Q: What does r2SCAN give for IrAsS (space group Pmn21)?
A: The shear modulus μ is 106 GPa, the modulus of elasticity is 264 GPa, the Poisson's coefficient ν is 0.25, the density is 9.79 g cm⁻³, the bulk modulus B is 172 GPa and the Ranganathan–Ostoja-Starzewski anisotropy index is 0.50.
When IrAsS (pyrite-type derivative) is measured, the density is 10.23 g/cm³ (298 K, X-ray density).

Q: What does r2SCAN give for Cu1 In1 Pd2 (space group I4/mmm)?
A: The shear modulus μ is 51.5 GPa, the modulus of elasticity is 139 GPa, the Poisson's coefficient ν is 0.35, the density is 10.7 g cm⁻³, the bulk modulus B is 154 GPa and the Ranganathan–Ostoja-Starzewski anisotropy index is 0.96.

Q: What does r2SCAN give for YPt3Al9 (space group R32)?
A: The shear modulus μ is 82.2 GPa, the modulus of elasticity is 203 GPa, the Poisson's coefficient ν is 0.23, the density is 6.69 g cm⁻³, the bulk modulus B is 128 GPa and the Ranganathan–Ostoja-Starzewski anisotropy index is 0.07.

Task: estimate the r2SCAN result for Au3 Rh2 Zn4 (space group P-3m1).
Answer: shear modulus μ 50.4 GPa, modulus of elasticity 137 GPa, Poisson's coefficient ν 0.36, density 13.2 g cm⁻³, bulk modulus B 159 GPa and Ranganathan–Ostoja-Starzewski anisotropy index 1.5

Task: estimate the r2SCAN result for Ni4 Si3 Y2 Zn1 (space group P-4m2).
Answer: shear modulus μ 58.8 GPa, modulus of elasticity 155 GPa, Poisson's coefficient ν 0.32, density 6.25 g cm⁻³, bulk modulus B 142 GPa and Ranganathan–Ostoja-Starzewski anisotropy index 0.82

Q: What does r2SCAN give for Hf2 Ni3 Si4 (space group Cmce)?
A: The shear modulus μ is 104 GPa, the modulus of elasticity is 265 GPa, the Poisson's coefficient ν is 0.27, the density is 8.98 g cm⁻³, the bulk modulus B is 192 GPa and the Ranganathan–Ostoja-Starzewski anisotropy index is 0.07.

Q: What does r2SCAN give for Al3 Sc2 Zr1 (space group Imma)?
A: The shear modulus μ is 54.2 GPa, the modulus of elasticity is 135 GPa, the Poisson's coefficient ν is 0.25, the density is 3.76 g cm⁻³, the bulk modulus B is 90.0 GPa and the Ranganathan–Ostoja-Starzewski anisotropy index is 1.4.

Task: estimate the r2SCAN result for Au1 C1 Ti3 (space group Pm-3m).
Answer: shear modulus μ 122 GPa, modulus of elasticity 299 GPa, Poisson's coefficient ν 0.23, density 8.11 g cm⁻³, bulk modulus B 183 GPa and Ranganathan–Ostoja-Starzewski anisotropy index 0.19

Q: What does r2SCAN give for Hf3 Pd1 Ru2 (space group P4/mmm)?
A: The shear modulus μ is 69.1 GPa, the modulus of elasticity is 185 GPa, the Poisson's coefficient ν is 0.34, the density is 13.5 g cm⁻³, the bulk modulus B is 188 GPa and the Ranganathan–Ostoja-Starzewski anisotropy index is 0.35.

Q: What does r2SCAN give for Cu5 Sc4 Ti1 (space group P4/mmm)?
A: The shear modulus μ is 43.1 GPa, the modulus of elasticity is 113 GPa, the Poisson's coefficient ν is 0.32, the density is 5.52 g cm⁻³, the bulk modulus B is 102 GPa and the Ranganathan–Ostoja-Starzewski anisotropy index is 0.27.

Q: What does r2SCAN give for C3 Ti2 Zr2 (space group C2/m)?
A: The shear modulus μ is 140 GPa, the modulus of elasticity is 336 GPa, the Poisson's coefficient ν is 0.20, the density is 5.56 g cm⁻³, the bulk modulus B is 185 GPa and the Ranganathan–Ostoja-Starzewski anisotropy index is 0.12.

Task: estimate the r2SCAN result for hilgardite-1A (Ca2B5O9Cl·H2O).
Answer: shear modulus μ 51.9 GPa, modulus of elasticity 130 GPa, Poisson's coefficient ν 0.25, density 2.68 g cm⁻³, bulk modulus B 85.0 GPa and Ranganathan–Ostoja-Starzewski anisotropy index 1.1
Experiment gives Ca2B5O9Cl·H2O (P1) a density of 2.71 g/cm³ (hilgardite, triclinic, single crystal).

Q: What does r2SCAN+rVV10 give for Cu1 S3 Sb1 (space group R-3)?
A: The shear modulus μ is 22.6 GPa, the modulus of elasticity is 58.0 GPa, the Poisson's coefficient ν is 0.28, the density is 4.52 g cm⁻³, the bulk modulus B is 32.8 GPa and the Ranganathan–Ostoja-Starzewski anisotropy index is 7.3.

Task: estimate the r2SCAN+rVV10 result for BaCaNiZn (space group R3m).
Answer: shear modulus μ 8.9 GPa, modulus of elasticity 23.9 GPa, Poisson's coefficient ν 0.34, density 4.15 g cm⁻³, bulk modulus B 24.0 GPa and Ranganathan–Ostoja-Starzewski anisotropy index 1.6

Task: estimate the r2SCAN result for Cu2 Dy2 In1 (space group P4/mbm).
Answer: shear modulus μ 33.6 GPa, modulus of elasticity 88.4 GPa, Poisson's coefficient ν 0.31, density 9.08 g cm⁻³, bulk modulus B 79.7 GPa and Ranganathan–Ostoja-Starzewski anisotropy index 0.33

Q: What does r2SCAN give for Ca2Ni2Ge2N (space group C2/m)?
A: The shear modulus μ is 40.6 GPa, the modulus of elasticity is 105 GPa, the Poisson's coefficient ν is 0.29, the density is 5.16 g cm⁻³, the bulk modulus B is 81.0 GPa and the Ranganathan–Ostoja-Starzewski anisotropy index is 1.1.

Task: estimate the r2SCAN result for α-Sr2V2O7.
Answer: shear modulus μ 25.5 GPa, modulus of elasticity 66.7 GPa, Poisson's coefficient ν 0.31, density 4.04 g cm⁻³, bulk modulus B 55.9 GPa and Ranganathan–Ostoja-Starzewski anisotropy index 1.4

Task: estimate the r2SCAN+rVV10 result for Ag3 Ga3 Se8 Si1 (space group P-4).
Answer: shear modulus μ 16.3 GPa, modulus of elasticity 44.1 GPa, Poisson's coefficient ν 0.35, density 5.34 g cm⁻³, bulk modulus B 50.2 GPa and Ranganathan–Ostoja-Starzewski anisotropy index 0.74

Task: estimate the r2SCAN result for Ag5 La6 Mg1 (space group Immm).
Answer: shear modulus μ 16.7 GPa, modulus of elasticity 45.2 GPa, Poisson's coefficient ν 0.35, density 6.84 g cm⁻³, bulk modulus B 50.5 GPa and Ranganathan–Ostoja-Starzewski anisotropy index 0.80

Q: What does r2SCAN+rVV10 give for Ba3 Ca2 S6 Sr1 (space group C2/m)?
A: The shear modulus μ is 31.4 GPa, the modulus of elasticity is 78.5 GPa, the Poisson's coefficient ν is 0.25, the density is 3.78 g cm⁻³, the bulk modulus B is 52.0 GPa and the Ranganathan–Ostoja-Starzewski anisotropy index is 0.66.

Task: estimate the r2SCAN result for Cu1 Nd1 Sn1 (space group P6_3mc).
Answer: shear modulus μ 47.1 GPa, modulus of elasticity 117 GPa, Poisson's coefficient ν 0.24, density 7.78 g cm⁻³, bulk modulus B 73.7 GPa and Ranganathan–Ostoja-Starzewski anisotropy index 0.73

Q: What does r2SCAN give for Fe1 Ir1 Ti2 (space group P4/mmm)?
A: The shear modulus μ is 87.7 GPa, the modulus of elasticity is 227 GPa, the Poisson's coefficient ν is 0.30, the density is 10 g cm⁻³, the bulk modulus B is 186 GPa and the Ranganathan–Ostoja-Starzewski anisotropy index is 0.03.

Q: What does r2SCAN give for LiMgPdSn-type TiFeCoAl?
A: The shear modulus μ is 149 GPa, the modulus of elasticity is 361 GPa, the Poisson's coefficient ν is 0.21, the density is 6.59 g cm⁻³, the bulk modulus B is 207 GPa and the Ranganathan–Ostoja-Starzewski anisotropy index is 0.00.

Q: What does r2SCAN give for N3 Nb1 P1 (space group Amm2)?
A: The shear modulus μ is 78.3 GPa, the modulus of elasticity is 208 GPa, the Poisson's coefficient ν is 0.33, the density is 3.99 g cm⁻³, the bulk modulus B is 201 GPa and the Ranganathan–Ostoja-Starzewski anisotropy index is 1.5.